Q: What does WC give for Sc2RuNi in P4/mmm (at 5 GPa)?
A: The density of states within about 0.2 eV of the Fermi level is 0.413 states/eV per atom.

Task: estimate the DFT-r2SCAN result for tetragonal AgSc₂In in P4/mmm.
Answer: density of states within about 0.2 eV of the Fermi level 0.852 states/eV per atom

Q: What does DFT-HSE06 give for antiperovskite Sc₃InN in Pm3̄m (-3% strain along [111], no Poisson relaxation)?
A: The density of states within about 0.2 eV of the Fermi level is 0.385 states/eV per atom, the energy relative to the unstrained cell is 12.63 meV/atom and the uniaxial stress, positive in tension is -7.900 GPa.

Task: estimate the GW (G0W0 from PBE) result for FeSi2 in Fm-3m (+1% biaxial strain in the (111) plane).
Answer: density of states within about 0.2 eV of the Fermi level 0.916 states/eV per atom and mean Fermi velocity 3.965 10⁵ m/s

Q: What does r2SCAN+rVV10 give for tetragonal Fe₃Co₄Ge in P4/mmm (pressure: 8 GPa)?
A: The density of states within about 0.2 eV of the Fermi level is 0.319 states/eV per atom, the spin polarisation near the Fermi level is -5.58 % and the largest spin moment on one atom is 3.065 μB.

Task: estimate the r2SCAN+rVV10 result for AgAuSn in I4mm.
Answer: density of states within about 0.2 eV of the Fermi level 0.280 states/eV per atom and mean Fermi velocity 10.92 10⁵ m/s

Task: estimate the LAK result for tetragonal Ti₂ZnSb₃ in P4̄m2.
Answer: density of states within about 0.2 eV of the Fermi level 0.623 states/eV per atom

Task: estimate the BEEF-vdW result for tetragonal ZrZnGa₂ in P4/mmm.
Answer: density of states within about 0.2 eV of the Fermi level 0.280 states/eV per atom and mean Fermi velocity 8.040 10⁵ m/s

Task: estimate the rev-vdW-DF2 result for tetragonal Pd₅SnP in P4/mmm.
Answer: density of states within about 0.2 eV of the Fermi level 0.441 states/eV per atom

Q: What does WC give for La6Al2O in Fm-3m (+1.5% uniaxial strain along [110], other dimensions held)?
A: The density of states within about 0.2 eV of the Fermi level is 1.052 states/eV per atom.

Q: What does DFT-PBEsol give for trigonal CoNiCuAl₂ in P3m1?
A: The density of states within about 0.2 eV of the Fermi level is 0.572 states/eV per atom.

Q: What does DFT-r2SCAN give for tetragonal RhPd₂Sn in P4/mmm?
A: The density of states within about 0.2 eV of the Fermi level is 0.942 states/eV per atom and the mean Fermi velocity is 3.072 10⁵ m/s.

Task: estimate the DFT-PBEsol result for hexagonal Zr₂CdC in P6₃/mmc.
Answer: density of states within about 0.2 eV of the Fermi level 0.692 states/eV per atom

Task: estimate the PBEsol+SOC result for tetragonal LiRh₂NiC in P4/mmm (in the MgRh₂NiC lattice).
Answer: density of states within about 0.2 eV of the Fermi level 0.883 states/eV per atom and largest spin moment on one atom 0.006 μB

Q: What does DFT (LDA) give for W3Ru in Immm?
A: The density of states within about 0.2 eV of the Fermi level is 0.842 states/eV per atom and the mean Fermi velocity is 4.235 10⁵ m/s.

Q: What does TM give for rhombohedral ordered PbGe₀.₅Sn₀.₅ in R3̄m?
A: The density of states within about 0.2 eV of the Fermi level is 0.198 states/eV per atom.